DFT results

cubic LaMg(100) on orthorhombic CoAsS(010) was studied in r2SCAN+rVV10 with HSE06 band edges (remark: this method failed a lab check: a barrier's change between two metals on one substrate), where its Schottky barrier height for electrons equals 0.766 eV and its Schottky barrier height for holes equals 1.02 eV.
face-centered cubic Al(111) on wurtzite-derived Zn₂PN₃(100) was studied in r2SCAN+rVV10 with HSE06 band edges (remark: this method failed a lab check: a barrier's change between two metals on one substrate), where its Schottky barrier height for electrons equals 1.43 eV and its Schottky barrier height for holes equals 2.78 eV.
Within r2SCAN+rVV10 with HSE06 band edges, face-centered cubic Au(100) on rhombohedral KNdTe₂(10-11), lattice match 2 (remark: this method failed a lab check: a barrier's change between two metals on one substrate; 4f levels left out) is found to have a Schottky barrier height for electrons of 0.837 eV and a Schottky barrier height for holes of 0.752 eV.
the TiN(110)/ZrSe₂ monolayer junction was studied in r2SCAN+rVV10 with HSE06 band edges (remark: this method failed a lab check: a barrier's change between two contacts, against spectra), where its Schottky barrier height for electrons equals 0.205 eV and its Schottky barrier height for holes equals 0.837 eV.
hexagonal Mg(10-10) on hexagonal MnTe(10-10), lattice match 3 was studied in r2SCAN+rVV10 with HSE06 band edges (remark: this method failed a lab check: a barrier's change between two metals on one substrate), where its Schottky barrier height for electrons equals 0.331 eV and its Schottky barrier height for holes equals 0.734 eV.
Within r2SCAN+rVV10 with HSE06 band edges, Nb(110) deposited on ZrO₂(001) (tetragonal zirconia type) is found to have a Schottky barrier height for electrons of 1.14 eV.
bcc Cs(100) on cubic SrS(100) was studied in r2SCAN+rVV10 with HSE06 band edges (remark: this method failed a lab check: a barrier's change between two metals on one substrate), where its Schottky barrier height for electrons equals 0.0994 eV and its Schottky barrier height for holes equals 3.32 eV.
Ag on ZnTe(110) was studied in r2SCAN with HSE06 band edges (remark: this method failed a lab check: a barrier's change between two contacts on one III–V crystal; this method failed a lab check: a barrier's change between two nitrides or other such compounds on Si or Ge), where its Schottky barrier height for electrons equals 1.30 eV and its Schottky barrier height for holes equals 0.655 eV.
Within r2SCAN+rVV10 with HSE06 band edges, B2 ThTe(110) on hexagonal LiO(11-20) (remark: this method failed a lab check: a barrier's change between two metals on one substrate) is found to have a Schottky barrier height for electrons of 0.621 eV and a Schottky barrier height for holes of 3.74 eV.
Within r2SCAN+rVV10 with HSE06 band edges, fcc Cu(110) on monoclinic LaTaO₄(001) (remark: this method failed a lab check: a barrier's change between two metals on one substrate) is found to have a Schottky barrier height for electrons of 1.09 eV and a Schottky barrier height for holes of 3.91 eV.
α-FeSi₂/CdSe(0001) was studied in r2SCAN with HSE06 band edges (remark: this method failed a lab check: a barrier's change between two contacts on one III–V crystal; this method failed a lab check: a barrier's change between two nitrides or other such compounds on Si or Ge), where its Schottky barrier height for electrons equals -0.282 eV and its Schottky barrier height for holes equals 1.70 eV.
Within r2SCAN+rVV10 with HSE06 band edges, cubic TiN(100) on tetragonal FeGa₃(001) (remark: this method failed a lab check: a barrier's change between two metals on one substrate) is found to have a Schottky barrier height for electrons of 0.302 eV and a Schottky barrier height for holes of 0.619 eV.
Fdd2 Y3Ge5(001) on Pnma Sb2Se3(100) was studied in r2SCAN+rVV10 with HSE06 band edges (remark: this method failed a lab check: a barrier's change between two metals on one substrate), where its Schottky barrier height for electrons equals 0.276 eV and its Schottky barrier height for holes equals 1.07 eV.
inverse perovskite Ti₃AlN(100) on tetragonal AlInAs₂(001) [zincblende (100)] was studied in r2SCAN+rVV10 with HSE06 band edges (remark: this method failed a lab check: a barrier's change between two metals on one substrate), where its Schottky barrier height for electrons equals 0.842 eV and its Schottky barrier height for holes equals 0.556 eV.
Within r2SCAN with HSE06 band edges, CoGa/Ge(111) (remark: this method failed a lab check: a barrier's change between two nitrides or other such compounds on Si or Ge) is found to have a Schottky barrier height for electrons of 0.553 eV and a Schottky barrier height for holes of 0.0996 eV.
face-centered cubic Pb(110) on orthorhombic TlF(100) was studied in r2SCAN+rVV10 with HSE06 band edges (remark: this method failed a lab check: a barrier's change between two metals on one substrate), where its Schottky barrier height for electrons equals 1.02 eV and its Schottky barrier height for holes equals 2.47 eV.
Ag/GaSb(100) was studied in r2SCAN with HSE06 band edges (remark: this method failed a lab check: a barrier's change between two contacts on one III–V crystal; this method failed a lab check: a barrier's change between two nitrides or other such compounds on Si or Ge), where its Schottky barrier height for electrons equals 0.395 eV and its Schottky barrier height for holes equals 0.143 eV. Measurements on Ag on GaSb find a Schottky barrier for electrons of 0.45 eV (300 K, n-type, highest reported value).
hexagonal Ta₂AlC(0001) on emplectite BiCuS₂(001) was studied in r2SCAN+rVV10 with HSE06 band edges (remark: this method failed a lab check: a barrier's change between two metals on one substrate), where its Schottky barrier height for electrons equals 0.135 eV and its Schottky barrier height for holes equals 1.07 eV.
Within r2SCAN+rVV10 with HSE06 band edges, trigonal Sb₂Te(0001) on orthorhombic Ca₂SnO₄(010) (remark: this method failed a lab check: a barrier's change between two metals on one substrate) is found to have a Schottky barrier height for electrons of 1.03 eV and a Schottky barrier height for holes of 3.45 eV.
Within r2SCAN+rVV10 with HSE06 band edges, cementite-type Cr₃C(011) on monoclinic Cu₂SnS₃(010) (remark: this method failed a lab check: a barrier's change between two metals on one substrate) is found to have a Schottky barrier height for electrons of -0.0992 eV and a Schottky barrier height for holes of 0.702 eV.
3C-Ag(100) on cubic ScPdSb(100) was studied in r2SCAN+rVV10 with HSE06 band edges (remark: this method failed a lab check: a barrier's change between two metals on one substrate), where its Schottky barrier height for electrons equals 0.441 eV and its Schottky barrier height for holes equals -0.0409 eV.
Within r2SCAN+rVV10 with HSE06 band edges, body-centered cubic W(110) on tetragonal K₂PdCl₄(100) (remark: this method failed a lab check: a barrier's change between two metals on one substrate) is found to have a Schottky barrier height for electrons of 0.930 eV and a Schottky barrier height for holes of 2.12 eV.
Mo(110) deposited on bixbyite-structured Y₂O₃(110) was studied in r2SCAN+rVV10 with HSE06 band edges, where its Schottky barrier height for electrons equals 2.00 eV.
Within r2SCAN+rVV10 with HSE06 band edges, face-centered cubic Pd(111) on monoclinic HgCdO₂(100) (remark: this method failed a lab check: a barrier's change between two metals on one substrate) is found to have a Schottky barrier height for electrons of 0.238 eV and a Schottky barrier height for holes of 1.61 eV.